First-principles data

compound & system & theory & remark & log10 of the uptake rate ratio of Cu(111) to Si3N4 at 150 °C & log10 of the uptake rate ratio of Cu(111) to Si3N4 at 250 °C & log10 of the uptake rate ratio of Cu(111) to Si3N4 at 350 °C \\
\hline
bare Cu(111) vs. amorphous Si3N4 (4.3 nm⁻² NH2, 4.3 nm⁻² NH) & initial uptake of pentakis(dimethylamido)tantalum with no inhibitor, precursor partial pressure 10 Pa & transition-state theory on r2SCAN+rVV10 (no better than guessing on published processes) & this method missed its lab check on sticking probabilities; first steps on ideal surfaces, not a film's selectivity; one patch of a glass that a learned potential made; the slab has a lower form; this approach missed its lab check on selectivity; uptake on Cu(111) may be too high & 2.9 & 3.8 & 4.1 \\